Simulation summary

compound	space group	theory	remark	result
MoNi	Pmma	DFT-PBEsol	without LO-TO splitting	top optical phonon 258 cm⁻¹
Pb2GeSiTe8	C2/m	DFT-r2SCAN	-	density 6.098 g/cm³; mean distance to the nearest neighbour 2.960 Å; lattice constant a 17.53 Å; lattice constant b 8.163 Å; lattice constant c 5.852 Å; β of the conventional cell 92.40 °